{"compound": "Pd5Se8", "space_group": "F-43m, No. 216", "method": "DFT (r2SCAN)", "bulk modulus B0 [GPa]": 62}
{"compound": "Tm3N2S", "space_group": "P-3m1", "method": "DFT (r2SCAN)", "bulk modulus B0 [GPa]": 152}